Simulation summary

| crystal | symmetry | case | method | remark | result | expt. |
|---|---|---|---|---|---|---|
| L12 AuCu₃ | - | (111) surface, 8.6 Å thick | PBE | - | D(E) averaged from about 0.2 eV below to about 0.2 eV above EF 0.303 states/eV per atom | - |
| B1 CdO | - | (110) surface, 6.6 Å thick | r2SCAN | - | D(E) averaged from about 0.2 eV below to about 0.2 eV above EF 0.149 states/eV per atom | - |
| rhombohedral ScZnAlO₄ | R3m | neutral aluminum-site vacancy, cell size N_atoms = 28 | PBE0 | - | calculated maximum bandgap in the neighbourhood of the Fermi energy 4.022 eV; calculated highest occupied to lowest unoccupied eigenvalue gap 0.823 eV; net magnetic moment of the simulation cell (spin only) 3 μ_B; maximum local spin moment 0.456 μ_B | - |
| hexagonal perovskite RbNiCl₃ | - | neutral chlorine-site vacancy, 30-atom supercell, referenced to the pure elements | r2SCAN | - | formation energy 2.59 eV | - |
| rutile IrO₂ | - | neutral hydrogen interstitial, cell size N_atoms = 24 | PBE | - | maximum atomic displacement in the host lattice 0.290 Å | - |
| monoclinic In₆SbAs₄P | Cm | - | r2SCAN | - | volume per atom 29.0 Å^3/atom | - |
| rhombohedral ZnCdHfGeO₆ | R3 | - | PBE | - | calculated energy gap 2.31 eV | - |
| rock-salt TiN | Fm-3m | - | RPBE | doubtful: it includes the strain energy of another functional's geometry | E_f -1.53 eV atom⁻¹ | formation enthalpy = -337.86 kJ/mol (298 K) |
| orthorhombic Ga₃PAs₂ | Imm2 | (100) surface, 5.9 Å thick | HSE06@PBE | - | calculated min. direct gap 1.385 eV | - |
| monoclinic WGeSi | Cm | - | PBEsol | - | minimum interatomic distance 2.613 Å | - |
| cubic Laves phase HfMo₂ | - | rhenium atom occupying a molybdenum lattice site, substitution level 1/16 | PET-OMat-S (machine-learned potential) | - | substitutional energy -0.50 eV | - |
| trigonal ZnSiN₂ | P3m1 | - | HSE06@PBE | - | calculated maximum bandgap in the neighbourhood of the Fermi energy 2.431 eV; calculated highest occupied to lowest unoccupied eigenvalue gap 2.431 eV | - |
| WMoS2Te2 | Pm | sheet, 1 layer | PBE+D3(BJ) | - | D(E) averaged from about 0.2 eV below to about 0.2 eV above EF 0.344 states/eV per atom | - |
| InGaP2 | Pmn21 | (100) surface, 6.0 Å film | PET-OMat-S+D3(BJ) (machine-learned potential) | - | surface formation energy 0.92 J/m² | - |
| trigonal HfSeTe | P3m1 | - | SCAN | - | Fermi-level density of states 0.153 states/eV per atom; mean Fermi velocity ⟨vF⟩ 3.336 10⁵ m/s | - |
| monoclinic GaAlO3 | C2/m | (100) surface, 11.7 Å film | PBEsol | - | surface formation energy 0.77 J/m² | - |
| orthorhombic FeNiB₂ | Pmn2₁ | (010) surface, 5.1 Å thick | LDA | - | D(E) averaged from about 0.2 eV below to about 0.2 eV above EF 0.851 states/eV per atom | - |
| monoclinic HfSnPt₂S₈ | C2/m | - | PBE+D3(BJ) | - | mean bond length at the Hf site for 6-fold coordination 2.555 Å; mean bond length at the Sn site for 6-fold coordination 2.559 Å | - |
| triclinic In₂GaPAs₂ | P1 | neutral gallium-site vacancy (next to 4 As), cell size N_atoms = 24 | PBE | - | average nearest-neighbor outward relaxation at the defect site -0.160 Å; maximum atomic displacement in the host lattice 0.429 Å | - |
| monoclinic CsAgBr₂ | P2₁/m | sulfur atom occupying a bromine lattice site (4-fold site), substitution level 1/16 | PBEsol | - | cell length a 4.579 Å; b 5.731 Å; c lattice constant 10.07 Å; mean distance between the dopant and its 4 nearest neighbours 2.462 Å; per-atom volume change ΔV/V0 -1.232 % | - |
| ilmenite ZnSnO₃ | - | - | rigid-ion Morse (force field) | - | volume per atom 11.2 Å^3/atom | - |
| alpha-Al₂O₃ | R-3c | (0001) surface, 8.7 Å thick | MACE-MPA-0+D3(BJ) (machine-learned potential) | - | surface formation energy 2.04 J/m² | Al2O3 (R-3c): mean surface energy = 1 J/m² (from equilibrium with liquid nickel, sessile drop) |
| TiMoN2 | P63/mmc | W substituting for Mo, 1 in 8 | LDA | - | D(E) averaged from about 0.4 eV below to about 0.4 eV above EF 0.532 states/eV per atom | - |
| monoclinic CdSn₅S₆ | Pm | neutral tin-site vacancy (site 4 of 5), cell size N_atoms = 24 | LDA | - | calculated maximum bandgap in the neighbourhood of the Fermi energy 0.288 eV; calculated highest occupied to lowest unoccupied eigenvalue gap 0.000 eV | - |
| InAlSb2 | P-4m2 | neutral In-on-Al antisite, 32-atom cell, from the pure elements | LDA | doubtful: it includes the strain energy of another functional's geometry | formation energy 0.08 eV | - |
| rhombohedral InGaSe₂ | R3m | - | PBE+D3(BJ) | - | harmonic average of the effective mass of holes over crystal directions 0.129 m0 | - |
| rhombohedral GeSb₂Te₄ | R3m | two-dimensional crystal, 1 monolayer | LDA | doubtful | electron affinity χ 4.28 eV | - |
| cotunnite-type BaH₂ | - | (001) surface, 11.6 Å thick | PBEsol | - | ionisation energy 3.65 eV | - |
| trigonal Al₆As₂PSb₃ | P31m | - | LDA | - | calculated maximum bandgap in the neighbourhood of the Fermi energy 0.244 eV; calculated highest occupied to lowest unoccupied eigenvalue gap 0.244 eV | - |
| orthorhombic MnFePBr | Pmm2 | two-dimensional crystal, 3-layer | rVV10 | - | cleaving energy 0.55 J/m² | - |
| rock-salt LaTe | - | chlorine atom occupying a tellurium lattice site, substitution level 1/16 | rSCAN | doubtful: it includes the strain energy of another functional's geometry | substitutional energy 0.43 eV | - |
| trigonal ZrTe₂ | P-3m1 | tantalum atom occupying a zirconium lattice site, 11.1% Ta doping, +1.5% biaxial strain in the (0001) plane | PBE+D3(BJ) | - | D(E) averaged from about 0.4 eV below to about 0.4 eV above EF 0.361 states/eV per atom | - |